Simulation summary

[DFT-r2SCAN] PtNi4Sc [#216]: occupation n_3d per Sc atom = 1.9, occupied Sc 3d band centre relative to EF = -2.50 eV, occupation n_3d per Ni atom = 8.8, occupied Ni 3d band centre relative to EF = -1.89 eV, occupation n_5d per Pt atom = 9.1, occupied Pt 5d band centre relative to EF = -3.31 eV
[r2SCAN+rVV10] BiInBa [#62]: occupation n_5p per Ba atom = 6.0, normalized first moment of the occupied Ba 5p projected density of states about the VBM = -14.23 eV, occupation n_5s per In atom = 1.6, normalized first moment of the occupied In 5s projected density of states about the VBM = -4.66 eV, occupation n_5p per In atom = 1.9, occupation n_6s per Bi atom = 1.7